When rhombohedral InGaZnO<sub>4</sub> (R3m) (+0.5% (10-10) biaxial strain) is calculated with r²SCAN (remark: doubtful), the hole mass (harmonic mean over directions) is 1.252 m_e.

When triclinic ScAl<sub>3</sub>P<sub>4</sub>S<sub>12</sub>Se<sub>4</sub> (P1) is calculated with rVV10, the hole mass (harmonic mean over directions) is 1.623 m_e.